As measured, GaAs0.75Sb0.25 (alloy, F-43m) has a band gap of 1.08 eV (film, 300 K, photoemission). Calculations on Ga4SbAs3 (P-43m) with GW (G0W0 from r2SCAN) yield a calculated VBM–CBM gap of 0.90 eV. With HSE06, we obtain for NaTlAg2Cl6 (R3) a calculated VBM–CBM gap of 2.06 eV. With r2SCAN+U, we obtain for K3Ce2YO6 (C2/m) a calculated VBM–CBM gap of 1.35 eV. With HSE06, we obtain for AcCI (C2/m, monoclinic) a calculated VBM–CBM gap of 0.00 eV. Calculations on SnSb3Se6 (P2_1/m, monoclinic) with HSE06 yield a calculated VBM–CBM gap of 0.00 eV. With HSE06, we obtain for Cs2RbPb2Cl7 (I4/mmm) a calculated VBM–CBM gap of 3.17 eV. With HSE06, we obtain for the rubidium lanthanum holmium telluride Rb3La2HoTe6 (C2/m, monoclinic) (remark: 4f levels left out) a calculated VBM–CBM gap of 2.15 eV. Calculations on Ba4SiSb4 (P42/nmc) with HSE06 yield a calculated VBM–CBM gap of 0.50 eV.